{"formula": "RuBiO4", "sg": "P21/c, no. 14", "case": "(001) facet, thickness t = 11.0 Å", "xc": "GGA-PBEsol", "work function [eV]": 5.0}
{"formula": "IrPt", "case": "(001) film, about 8 Å thick", "xc": "HSE", "work function [eV]": 5.8}
{"formula": "YTi2Co3", "sg": "P4/mmm, no. 123", "case": "(110) facet, thickness t = 4.2 Å", "xc": "r²SCAN", "work function [eV]": 3.5}
{"formula": "AuPd2InSn2", "sg": "P-3m1, no. 164", "case": "(11-20) facet, thickness t = 6.8 Å", "xc": "r²SCAN+SOC", "work function [eV]": 4.5}
{"formula": "UCuAs2", "sg": "P4/nmm", "case": "(100) surface, 3.9 Å film", "xc": "GGA-PBEsol", "work function [eV]": 4.8}
{"formula": "ZrAu2", "sg": "I4/mmm, no. 139", "case": "(100) facet, thickness t = 5.3 Å", "xc": "BEEF-vdW", "work function [eV]": 4.5}
{"formula": "MgZrRh", "sg": "Pnma", "case": "(001) surface, 12.2 Å film", "xc": "r²SCAN", "work function [eV]": 3.4}
{"formula": "PdCu4Zn5", "case": "(110) surface slab, ~8 Å thick, outermost Zn replaced by Al", "xc": "r²SCAN", "work function [eV]": 4.7}
{"formula": "Cr4Ru", "case": "(100) film, about 10 Å thick ({210} on the underlying cubic axes)", "xc": "HSE", "work function [eV]": 4.3}
{"formula": "Sc4SiSe3", "sg": "I4/mmm, no. 139", "case": "(100) facet, thickness t = 10.8 Å", "xc": "HSE", "remark": "doubtful", "work function [eV]": 3.1}
{"formula": "BaAu2SnSb", "sg": "I-4m2, no. 119", "case": "(100) facet, thickness t = 7.1 Å", "xc": "r²SCAN", "work function [eV]": 3.9}
{"formula": "TiV2", "sg": "I4/mmm", "case": "(110) surface, 10.7 Å film", "xc": "BEEF-vdW", "work function [eV]": 4.7}
{"formula": "Ba2RuO2Se2", "sg": "C2/m, no. 12", "case": "(010) facet, thickness t = 8.0 Å", "xc": "GGA-PBEsol", "work function [eV]": 3.1}
{"formula": "Nb3Ru", "sg": "Cmcm, no. 63", "case": "(010) facet, thickness t = 9.0 Å", "xc": "mBEEF", "work function [eV]": 4.3}
{"formula": "ScMo5", "sg": "C2/m, no. 12", "case": "(100) facet, thickness t = 14.3 Å", "xc": "GGA-PBEsol", "work function [eV]": 4.1}
{"formula": "TaVB4", "sg": "P6/mmm, no. 191", "case": "(11-20) facet, thickness t = 9.1 Å", "xc": "HSE", "work function [eV]": 4.9}